First-principles data

* Rb4BiScI10O30 (C2, monoclinic): r2SCAN meta-GGA crystal density 4.98 g/cm3, formation energy with respect to competing phases 18 meV per atom, atomization energy per atom 3.19 eV per atom
* ordered W0.4Mo0.6 (I4/mmm, tetragonal), (001) facet: r2SCAN meta-GGA r2SCAN-calculated nitrogen adsorption energy ΔE_N -2.40 eV, r2SCAN-calculated oxygen adsorption energy ΔE_O -1.48 eV, r2SCAN-calculated ΔΔE_ads(N − O) -0.921 eV
* yttrium gallium oxide Y4Ga2O (I4/mmm, tetragonal): r2SCAN meta-GGA enthalpy of formation -1.32 eV per atom
* Sb3Te (Cmcm, orthorhombic), (001) facet: r²SCAN+rVV10 surface energy γ 0.37 J m-2
* Ta-Ga compound Ta2Ga (P42/mnm, tetragonal): r2SCAN meta-GGA enthalpy of formation -0.28 eV per atom
* niobium vanadium selenide Nb2VSe4 (C2/m, monoclinic): r²SCAN+rVV10 total magnetic moment per atom 0.00 μ_B/atom
* Nb4MoSn2Si (I4/mcm), (110) surface: the study of adsorption in BEEF-vdW (on RPBE's structures) standard deviation of the hydrogen adsorption energy over the BEEF-vdW ensemble 0.07 eV
* Tc3Fe9Co (P1), (01-1) surface: r2SCAN meta-GGA surface energy γ 2.59 J m-2
* scandium indium sulfide ScInS3 (Fddd, orthorhombic): r²SCAN+rVV10 crystal density 3.90 g/cm3, formation energy with respect to competing phases 52 meV per atom, atomization energy per atom 4.66 eV per atom
* cesium aluminum telluride CsAlTe2 (I4/mcm, tetragonal), (301) facet: r²SCAN+rVV10 surface energy γ 0.32 J m-2
* Ta5Si3N (P63/mcm, hexagonal): r²SCAN, harmonic minimum optical phonon frequency at q = 0 (r2SCAN, imaginary given as negative) 87 cm^-1, max. phonon frequency at q = 0 (r2SCAN, without NAC) 660 cm^-1, minimum r2SCAN phonon frequency at cell-doubling zone-boundary points (negative if imaginary) 63 cm^-1, largest imaginary phonon frequency (r2SCAN, given as negative, 0 if none) 0 cm^-1, highest lattice vibrational frequency from the r2SCAN meta-GGA 660 cm^-1, mode-averaged phonon frequency ω_avg from the r2SCAN meta-GGA 252 cm^-1
* RuTeSe (P213, cubic): r2SCAN meta-GGA enthalpy of formation -0.45 eV per atom
* TbCN2F (Cmcm, orthorhombic), (010) facet: r2SCAN meta-GGA (remark: 4f levels left out) E_vac − E_VBM 6.48 eV
* PrAsTe (Pnma, orthorhombic), (102) facet: r²SCAN+rVV10 surface energy γ 0.91 J m-2
* CdHg2SeS2 (Cm, monoclinic), (112) facet: r2SCAN meta-GGA surface energy γ 0.29 J m-2
* SbTeO3Cl (Pnma, orthorhombic): r²SCAN+rVV10 crystal density 5.08 g/cm3, formation energy with respect to competing phases -15 meV per atom, atomization energy per atom 3.79 eV per atom
* A15 AlMo3 (Pm-3n, cubic), (100) facet: BEEF-vdW, on RPBE's structures BEEF-vdW-computed energy of adsorption for CO -1.89 eV
* La-Pb compound La4Pb3 (I-43d, cubic), (321) facet: r²SCAN+rVV10 surface energy γ 1.06 J m-2
* copper magnesium indium sulfide Cu2MgIn2S5 (C222, orthorhombic): r2SCAN meta-GGA G 26 GPa, E 68 GPa
* K2NiF4-type dicalcium silicate, (110) facet: r2SCAN meta-GGA surface energy γ 1.20 J m-2
* Zr2Al3C4 (P63/mmc), dilute As solute: r2SCAN meta-GGA E_sol(As_C) 0.56 eV, heat of solution of arsenic on the carbon sublattice at the solubility limit 1.67 eV, ΔV per As-for-C substitution 14.7 Å3
* haydeeite (Cu3MgO6H6Cl2): HSE06+D3 strongest IR peak position in HSE06 3681 cm^-1, HSE06 integrated intensity of the strongest infrared band 4997 km/mol per formula unit, total IR intensity per unit volume (HSE06) 53.92 km/mol per Å³, fraction of the total IR intensity in the strongest line (HSE06) 49 %, ω_max(Γ) in HSE06 without LO-TO splitting 3681 cm^-1
* FeB-type CuLa, (101) facet: BEEF-vdW, on RPBE's structures (remark: relaxed again to a volume 8% larger than its try's) energy of adsorption Ead of oxygen at the BEEF-vdW level -2.97 eV
* cerium cobalt phosphide Ce2Co12P7 (P-6, hexagonal): r2SCAN meta-GGA calculated electronic band gap 0.00 eV